HISS + transition-state theory with a kT/h prefactor run on an O vacancy near the interface of amorphous SiO2 on monolayer MoS2, 2.5 Å into the amorphous SiO2 from interface 1, total charge +1, reaction: Si-H-Si → Si-Si + H on a nearby anion (remark: one path at one site in one model; the products have a lower arrangement; not checked against measurements) finished: log10 of the zero-point-corrected reverse rate per second (at 125 °C) = -15.4, log10 of the zero-point-corrected reverse rate per second (at 400 °C) = -3.6
ωB97M-V//ωB97X-D3(BJ) run on homogeneous gas-phase ligand metathesis Al(CH3)2Cl + SiH3N(CH3)2 → Al(N(CH3)2)(CH3)Cl + SiH3CH3 (remark: not checked against measurements) finished: reaction enthalpy at 298 K = -42.2 kJ/mol, Gibbs energy of reaction at 100 °C and 1 bar = -32.9 kJ/mol, Gibbs energy of reaction at 200 °C and 1 bar = -30.7 kJ/mol, Gibbs energy of reaction at 300 °C and 1 bar = -28.4 kJ/mol, Gibbs energy of reaction at 400 °C and 1 bar = -26.1 kJ/mol
a mean-field microkinetic model on rev-vdW-DF2 (worse than guessing on published processes) run on thermal ALD of NiAl on Al/Ni-terminated NiAl(110) from Ni(tmeda)Cl2, then AlH3(N(CH3)3), doses: 10 Pa for 2 s then 100 Pa for 10 s, with 5 s purges, tmeda: tetramethylethylenediamine (remark: this model missed its lab check; the model has no sink for the precursor's carbon, so any that stays limits growth; the cycles deposit an excess of the co-reactant's metal, off the film's composition; the amount may depend on the film's assumed reach; the co-reactant alone keeps depositing its own metal) finished: net Al growth per cycle (400 °C) = 1.1e+07 atoms/nm², net Ni growth per cycle (400 °C) = 6.4 atoms/nm²
r²SCAN run on Ti in P63/mmc, Ag on Ti's site finished: magnetic moment of Ag = 0.0 μB, relaxation volume = -0.7 Å³, shortest Ag-Ti distance = 2.88 Å
r²SCAN run on H at an interstitial site in amorphous In-Ga-Zn oxide (In:Ga:Zn = 2:2:1 at. ratio), -1 charge, hydroxyl H on an O linked to Zn at 2.07 Å and In at 2.27, 2.27 Å, next O at 1.9 Å from H (remark: a learned potential made the glass; this method's wavenumbers just missed their lab check) finished: harmonic O-H stretch wavenumber = 3491 cm-1, O-H bond length = 0.977 Å, Bader charge of H = 0.60 e
r2SCAN+rVV10 run on m-Hf0.5Zr0.5O2 (111) slab in vacuum (P21/c, 3 cation layers), Hf planes alternating with Zr planes, no capping or adsorbates (remark: not checked against measurements) finished: spacing between cation layers 1 and 2 (counted from the surface, mean of both faces) = 2.817 Å
r2SCAN ΔSCF on r2SCAN+rVV10 geometries run on adsorbate-free W (110) facet, C atom (bonded to H, N and C, and to W of the surface; one of 2 alike) of intact adsorbed 1,3-dimethylimidazol-2-ylidene, adsorption density 0.88 nm⁻² (remark: not checked against measurements) finished: core-level C 1s binding-energy shift (relative to C bonded to H, C and N in gaseous IMe, after adding the adsorbate-free surface's work function) = -0.75 eV, initial-state part of the C 1s shift (relative to C bonded to H, C and N in gaseous IMe, after adding the adsorbate-free surface's work function) = 2.25 eV, final-state (screening) part of the C 1s shift (relative to C bonded to H, C and N in gaseous IMe, after adding the adsorbate-free surface's work function) = -3.00 eV
RPBE//r2SCAN+rVV10 run on clean Si(001)-2×1, with one P atom in the nearest like top site that isn't bonded to the site, reaction SiH3CH3(g) → SiH2CH3* + H* (dissociative adsorption) at the two atoms of one dimer (bare Si and bare Si), 2.36 nm² cell (remark: not checked against measurements) finished: adsorption energy before reaction (negative if bound) = 0.06 eV, reaction energy (from the separated reactants to the product) = -1.75 eV
HSE run on F_O defect in a-In-Ga-O (In/Ga = 1/1), at the position of a host O atom formerly bound to In (2.05 Å), In (2.06 Å) and In (2.09 Å) (remark: a learned potential made the glass; not checked against measurements; one site in one model) finished: reaction energy of filling the O vacancy (negative if favourable) (from ½F2, charge 0 when empty and +1 when filled, Fermi level at the conduction band minimum) = -3.81 eV, reaction energy of filling the O vacancy (negative if favourable) (from ½F2, charge +2 when empty and +1 when filled, Fermi level at the conduction band minimum) = -5.03 eV
r²SCAN run on amorphous In-Ga-Zn oxide (In:Ga:Zn = 1:4:1), O atom (bonded to 1 In and 2 Ga; 3.61 Å from the defect) at an O vacancy holding two H (charge +2; as one H on metal and a hydroxyl; the missing O was bonded to 3 Ga; nearest metals Ga at 1.8 Å, Ga at 2.4 Å, Ga at 2.8 Å, Ga at 2.9 Å and Ga at 3.1 Å) (remark: such values missed their lab check; a learned potential made the glass) finished: quadrupole coupling C_Q of ¹⁷O = 4.12 MHz, field-gradient asymmetry η = 0.45
DD-RSH-CAM run on alpha-quartz GeO2, H(O) (remark: a further charge may be stable; this method missed its lab check) finished: highest stable charge = 1 e, lowest stable charge = -1 e
HSE run on zinc-blende AlAs in F-43m, Ru on Al's site, with the pure elements as reservoirs (remark: a hybrid suits this metal reservoir poorly; not checked against measurements) finished: formation energy with Fermi level in mid gap = 2.68 eV, most stable charge with Fermi level in mid gap = 0.00 e, formation energy with Fermi level at valence band top (charge +1) = 1.80 eV, formation energy with Fermi level at valence band top (charge 0) = 2.68 eV, formation energy with Fermi level at valence band top (charge -1) = 4.17 eV, formation energy with Fermi level at valence band top (charge -2) = 6.24 eV
r2SCAN on HSE06 geometries run on alpha-quartz SiO2 in P3221, (Al(Si)–C(Si)) defect complex, charge 0, spin 1/2, about C1 symmetry, nucleus: Si with 4 O at 1.60 to 1.66 Å, 1.66 Å from the atom with the most spin finished: net spin on the atom (in its Voronoi cell) = -0.007 electrons
r2SCAN+rVV10//rev-vdW-DF2 run on solid Ni(C6H14PSe2)2 (C6H14PSe2 has SMILES CC(C)P(=[Se])([Se-])C(C)C), molecular crystal, space group P21/c, 2 formula units per primitive cell (remark: the same calculation in rev-vdW-DF2 missed its lab check on differences between like compounds; melting and decomposition are ignored; a very soft mode may overstate the entropy and pressure) finished: log10 of the vapor pressure in Pa (25 °C) = -10.0, log10 of the vapor pressure in Pa (200 °C) = 0.7, log10 of the vapor pressure in Pa (250 °C) = 2.4, log10 of the vapor pressure in Pa (300 °C) = 3.9, sublimation temperature at a vapor pressure of 1 Torr = 513 K
GGA-PBEsol run on 2D SnSe (monolayer, SnS prototype), zigzag lattice constant changed by +2%, armchair unchanged, internal coordinates relaxed from a polar input structure (remark: not checked against measurements; the polar form is unstable; another form is lower than the polar one) finished: 2D stress along the armchair axis (positive if tensile) = 0.49 N/m, 2D stress along the zigzag axis (positive if tensile) = 0.98 N/m
HSE06-D3(BJ)//r2SCAN+rVV10 run on amorphous Si3N4 with 4.3 NH2 and 4.3 NH per nm², Mo(CO)6 adsorbed on a full inhibitor layer of trichloro(propyl)silane (bound by Si(nPr)Cl3 + H* → SiC3H7Cl2* + HCl; 2.6 per nm²), 1.16 nm² cell (remark: not checked against measurements; one patch of a glass that a learned potential made; the slab has a lower form) finished: molecular adsorption energy (negative if bound) = -0.66 eV
ωB97M-V/SMD//B3LYP-D4 run on aqueous cleavage of the Si-O bond of Si(OH)3-OC2H5 (a cluster model of deposited SiO2) by HF2⁻, 3 additional explicit water molecules, 1 M etchant, associative mechanism (remark: this method missed its lab check) finished: gas-phase electronic part of the Gibbs energy barrier at 25 °C = -102.7 kJ/mol, continuum solvation part of the Gibbs energy barrier at 25 °C = 69.4 kJ/mol, zero-point part of the Gibbs energy barrier at 25 °C = 16.2 kJ/mol, thermal enthalpy part of the Gibbs energy barrier at 25 °C = -7.4 kJ/mol, entropic (-TΔS) part of the Gibbs energy barrier at 25 °C = 71.4 kJ/mol
rev-vdW-DF2 run on subsurface interstitial H under the Si-terminated tetragonal WSi2(112) surface, 1.2 H atoms/nm², most stable site 2.15 to 4.3 Å deep finished: largest displacement of a host atom = 0.26 Å, strain energy of the host lattice = 0.35 eV
r²SCAN run on B2 Ti1 in P6/mmm, Co diffusing interstitially (remark: not checked against measurements; may not be converged with the cell's size) finished: solution energy at the highest saddle (against bulk Co) = 7.41 eV
PBE0-D3(BJ)//ωB97X-D3(BJ) run on gaseous MoO2ClI, name: chloroiododioxomolybdenum (remark: not checked against measurements; includes a large, rough spin-orbit shift) finished: adiabatic ionization energy = 10.10 eV
optB88-vdW//rev-vdW-DF2 run on the reaction HI* + F* → HF* + I* on Ru(0001) precovered with 11.8 O per nm², 1.02 nm² cell (remark: not checked against measurements) finished: reaction energy (each species adsorbed separately) = -1.15 eV
r2SCAN-D4//ωB97X-D3(BJ) run on the gas-phase dissociative electron attachment e⁻ + TiH3(SH) → TiH2(SH) + H⁻ (remark: not checked against measurements) finished: thermochemical threshold energy at 0 K = 1.75 eV
r²SCAN run on one oxygen atom introduced into the amorphous MoN structure, mean across supercells (remark: not checked against measurements; a most stable site has a host atom moved to another place, and a lower one may have been missed; an unconverged hop may be higher; leaves out a cell with no converged saddle; a learned potential made the glass) finished: zero-point correction to the activation energy of diffusion = -0.02 eV
r2SCAN+rVV10//rev-vdW-DF2 run on the reaction CH3C(CH2)NC(CH2)N* → CH3CCH2* + CH2C(N)N* on Ni/Si-terminated NiSi(111) (remark: not checked against measurements) finished: reaction energy (each species adsorbed separately) = -0.88 eV